MACE-MPA-0 (machine-learned potential) run on orthorhombic SnSi7Ge8 [Pmm2], neutral Si antisite on the Ge site (Si_Ge) (site 3 of 6), 32-atom cell, from the pure elements finished: formation energy = -0.04 eV
r2SCAN run on LaNiAl4Ge2 [R-3m] finished: lattice constant a = 4.122 Å, lattice constant c = 31.77 Å